Calculations on a (0 1 0) slab of KNb2Se4 (Pmm2) with DFT-r2SCAN yield a specific surface energy of 0.3 J m⁻².
Calculations on a (2 1 3) slab of K2PdH4 (I4/mmm) with r²SCAN+rVV10 yield a specific surface energy of 0.3 J m⁻².